{"compound": "monoclinic SnSi4Ge2C", "space_group": "Cm", "system": "-1.5% isotropic strain within the (001) plane", "method": "PET-OMat-S (machine-learned potential)", "lowest optical-branch frequency at the BZ center (negative for an imaginary mode) [cm-1]": 54.98}
{"compound": "tetragonal PtRu", "space_group": "I41/amd", "method": "DFT-PBEsol", "electron-phonon resistivity at 300 K [uOhm cm]": 9.9}
{"compound": "tetragonal InRhIrHf", "space_group": "I-4m2", "method": "rSCAN", "density of states within about 0.2 eV of the Fermi energy [states/eV per atom]": 0.240, "mean magnitude of the group velocity on the Fermi surface [10⁵ m/s]": 7.873}
{"compound": "orthorhombic CuSr", "space_group": "Cmcm", "method": "DFT-r2SCAN", "density of states within about 0.2 eV of the Fermi energy [states/eV per atom]": 0.545, "mean magnitude of the group velocity on the Fermi surface [10⁵ m/s]": 5.582, "directionally averaged bare plasma frequency [eV]": 4.319, "orientationally averaged ρλ figure of merit [10⁻¹⁶ Ω m²]": 16.74}
{"compound": "γ′-AlCo3", "method": "DFT-HSE06", "density of states within about 0.4 eV of the Fermi energy [states/eV per atom]": 0.292, "spin polarisation in the vicinity of the Fermi level [%]": -8.26, "frequency of the highest optical mode at Γ in the computed cell [cm-1]": 350.6, "largest local spin magnetic moment μ_spin [μB]": 1.719}
{"compound": "tetragonal ordered Cd0.5Zn0.5Te", "space_group": "I-42d", "method": "DFT-r2SCAN", "heat of formation [eV per atom]": -0.56}
{"compound": "tetragonal RhRuLaP2", "space_group": "I-4m2", "method": "r2SCAN-L", "density of states within about 0.2 eV of the Fermi energy [states/eV per atom]": 0.432}
{"compound": "tetragonal Sr2NaAsO", "space_group": "P4/mmm", "method": "DFT-r2SCAN", "heat of formation [eV per atom]": -1.81}
{"compound": "HfTaMo4", "space_group": "Cmmm", "method": "PET-MAD-S 1.6 (machine-learned potential)", "lowest optical-branch frequency at the BZ center (negative for an imaginary mode) [cm-1]": 132.4}
{"compound": "CdAt3", "space_group": "C2", "method": "DFT-PBEsol", "conduction-band effective mass [m₀]": 0.23}
{"compound": "monoclinic GeBiTe2Se", "space_group": "C2", "system": "+1% isotropic strain within the (001) plane", "method": "rVV10", "calculated Eg [eV]": 0.00}
{"compound": "monoclinic AlFrS2", "space_group": "C2/c", "method": "DFT-HSE06", "remark": "doubtful", "hole effective mass (harmonic mean over directions) [m₀]": 2.000}
{"compound": "monoclinic NbBiCa2O6", "space_group": "C2/m", "method": "DFT-PBEsol", "conduction-band effective mass [m₀]": 0.47}
{"compound": "tetragonal Cs2POF5", "space_group": "I4mm", "method": "SevenNet-l3i5 (machine-learned potential)", "lowest optical-branch frequency at the BZ center (negative for an imaginary mode) [cm-1]": 52.78}
{"compound": "monoclinic In4N3P", "space_group": "Pm", "method": "DFT-r2SCAN", "volume per atom [Å3/atom]": 17.8}
{"compound": "rhombohedral strontium zirconate", "space_group": "R-3c", "method": "DFT-r2SCAN", "calculated Eg [eV]": 4.22}
{"compound": "orthorhombic AuPt5", "space_group": "Cmmm", "method": "DFT-PBEsol", "heat of formation [eV per atom]": 0.04}
{"compound": "monoclinic Ga2Ni2MgLa", "space_group": "C2/m", "method": "DFT-PBEsol", "volume per atom [Å3/atom]": 17.6}
{"compound": "SrZn2F6", "space_group": "P-31m", "system": "-2% uniaxial strain along [1-100]", "method": "DFT-PBEsol", "elastic strain energy [meV/atom]": 1.044, "σ (uniaxial, tension positive) [GPa]": -1.177}
{"compound": "NiGa2Se4", "space_group": "P-42m", "method": "DFT-HSE06", "largest local spin magnetic moment μ_spin [μB]": 1.542}
{"compound": "rhombohedral boron monoselenide", "space_group": "R-3m", "system": "at p = 0.5 GPa", "method": "r2SCAN+D3(BJ)", "cell length a [Å]": 3.247, "lattice parameter c [Å]": 20.95, "calculated density [g/cm3]": 4.678, "mean distance to the closest neighbouring atom [Å]": 1.883, "minimum distance from B to its nearest neighbors [Å]": 1.678, "maximum distance from B to its first-shell neighbors [Å]": 1.678}
{"compound": "rhombohedral Zr3CN", "space_group": "R32", "method": "LAK", "remark": "doubtful: it includes the strain energy of another functional's geometry", "heat of formation [eV per atom]": -1.09}
{"compound": "rhombohedral ordered CdS0.2Se0.8", "space_group": "R3m", "method": "r2SCAN+D3(BJ)-ATM+SOC", "hole effective mass (harmonic mean over directions) [m₀]": 0.246}
{"compound": "tetragonal ordered AuIn0.5Al1.5", "space_group": "P-4m2", "method": "DFT-PBEsol", "heat of formation [eV per atom]": -0.36}